formula  symmetry  case  method  remark  formation enthalpy [eV]
Ti9ZnIn2  P4/mmm  neutral vacant Ti site (Va_Ti) (site 3 of 4), relative to the pure elements, supercell of 24 atoms  DFT (LDA)  doubtful: it includes the strain energy of another functional's geometry  1.96